Calculated properties

tetragonal CrHfF<sub>6</sub> (I4/mmm), P = 6 GPa by HSE06 hybrid DFT (remark: doubtful) => theoretical band gap 3.05 eV
tetragonal CTe<sub>2</sub> (carbon ditelluride) (P4<sub>2</sub>/mnm) by DFT-LDA => theoretical band gap 0.42 eV